Computed values

We ran r²SCAN+rVV10 on the (110) surface of CaSb$_{2}$F$_{8}$ (C2/m) (terminated by F over F and Sb, from the bulk band edges) and found that its electron affinity is 1.51 eV. We ran HSE06 on the (001) surface of NbPrNaKO$_{5}$ (P4/nmm) (terminated by half a layer of K over O, from the bulk band edges) (remark: 4f levels left out) and found that its electron affinity is 0.33 eV. When the (120) surface of Ba$_{4}$Ti$_{3}$O$_{10}$ (barium titanium oxide) (Fmm2) (terminated by half a layer of O over BaO, Ti, half a layer of O, BaO, 2 O, Ti, half a layer of O and BaO, from the bulk band edges) is calculated with r2SCAN, the electron affinity is 2.52 eV. When the (001) surface of ZnIn$_{2}$SnSb$_{4}$ (zinc indium tin antimonide) (I$\bar{4}$2m) (terminated by half a layer of Sb over ZnSn, from the bulk band edges) is calculated with r²SCAN+rVV10, the electron affinity is 4.69 eV. We ran r2SCAN on the (001) surface of Ba$_{2}$NdRuO$_{6}$ (barium neodymium ruthenium oxide) (C2/m) (terminated by half a layer of Nd over O, from the bulk band edges) (remark: 4f levels left out) and found that its electron affinity is 1.36 eV. We ran HSE06 on the (110) surface of YVO$_{8}$Se$_{2}$ (Aem2) (terminated by O over O and O, from the bulk band edges) and found that its electron affinity is 5.72 eV. When the (110) surface of half-Heusler SnCoTa (F$\bar{4}$3m) (terminated by SnCoTa over SnCoTa, from the bulk band edges) is calculated with HSE06, the electron affinity is 3.62 eV. When the (110) surface of GaCu$_{2}$BSe$_{4}$ (I$\bar{4}$) (terminated by CuBSe$_{2}$ over Se, from the bulk band edges) is calculated with HSE06, the electron affinity is 3.61 eV. We ran r²SCAN+rVV10 on the (001) surface of LiSrSb (lithium strontium antimonide) (Pnma) (terminated by Sr over Sb, from the bulk band edges) and found that its electron affinity is 1.26 eV. We ran HSE06 on the (100) surface of Mg$_{2}$HgZn$_{2}$Se$_{5}$ (magnesium mercury zinc selenide) (I$\bar{4}$m2) (terminated by Mg$_{2}$HgZn$_{2}$Se$_{5}$ over Mg$_{2}$HgZn$_{2}$Se$_{5}$, from the bulk band edges) and found that its electron affinity is 4.16 eV. We ran HSE06 on triclinic C6H4AgN5(021) surface (#2) (outermost layer 2 H (out of AgCNH2), subsurface C2N (out of C3N2H), a half layer of N, a half layer of C, a half layer of N, CNH (out of C3N2H), AgCN (out of AgCNH2) and H, from the bulk band edges) and found that its electron affinity is 2.15 eV. We ran r²SCAN+U on the (110) surface of α-ferrous sulfate (terminated by half a layer of Fe over O, from the bulk band edges) and found that its electron affinity is 2.66 eV.